Computed values

PBEsol gives Mg2 S5 Sn3 (R-3m) (remark: without LO-TO splitting) a top optical phonon of 322 cm⁻¹.

r2SCAN gives YRu2AlSi (I4mm) a resistivity times mean free path, ρλ (along c) of 103.5 10⁻¹⁶ Ω m².

BEEF-vdW predicts that Ni6 Si4 Zr1 (P-6m2) has a theoretical band gap of 0.00 eV.

PBEsol gives Au3NbTe4 (P-43m) (-1% biaxial strain in the (110) plane) a theoretical smallest direct gap of 1.169 eV.

PBEsol predicts that Ge5 S4 Te1 (R-3m) has a bulk modulus of 68 GPa.

r2SCAN+SOC predicts that Mo6 Nb4 Ti1 Zr1 (C2/m) has a density of states within about 0.4 eV of the Fermi level of 0.966 states/eV per atom.

r2SCAN predicts that Ca3 Cu1 Fe2 O6 (C2/m) has a density of states within about 0.4 eV of the Fermi level of 0.105 states/eV per atom, a spin polarisation near the Fermi level of 26.32 %, a highest zone-centre vibration of the computed cell of 593.1 cm⁻¹, a largest spin moment on one atom of 3.191 μB and an energy of mixing from CaCuO2 and CaFeO2 in the P4/mmm structure of -38.73 meV/atom.

HSE06 gives MgCd2WN4 (I-42m) a theoretical band gap of 2.38 eV.

SevenNet-l3i5 (machine-learned potential) gives Li1 N1 Sn1 (P63mc) an energy of formation of -0.21 eV per atom.

r2SCAN gives Ag2In (R3m) an energy of formation of 0.03 eV per atom.

r2SCAN predicts that ScZrRu2 (Fm-3m) has a lattice constant a of 6.453 Å, a density of 8.362 g/cm³ and a mean distance to the nearest neighbour of 2.794 Å.

r2SCAN gives C4 Mo1 W4 (I4/m) an energy of formation of 0.11 eV per atom.

rev-vdW-DF2 predicts that Cd5 S3 Te2 (I-4m2) has an elastic Debye temperature of 175.5 K.

GAM predicts that In1 Ru2 Y3 (P4/mmm) has an energy of formation of -0.28 eV per atom.

PBEsol predicts that CsRb2WO3F3 (R3) has a bulk modulus of 34 GPa.

PBEsol gives Al1 Co2 Ni1 (P4/mmm) (-1% [110] uniaxial strain) (remark: without LO-TO splitting) a top optical phonon of 368 cm⁻¹.